Simulation summary

| Formula | Space group | Method | Mean Sc–neighbor distance (4 nearest neighbors) [Å] |
|---|---|---|---|
| InScCu<sub>2</sub>S<sub>3</sub>Te | #1 | r2SCAN | 2.564 |